Simulation summary

| formula | symmetry | theory | ab-plane hole mass [m_0] | hole effective mass along the c axis [m_0] |
|---|---|---|---|---|
| InSnAsSe | P3m1 | r²SCAN+rVV10 | 0.58 | 0.099 |
| SmInSnBr6 | P312 | r²SCAN+rVV10 | 0.93 | 2.6 |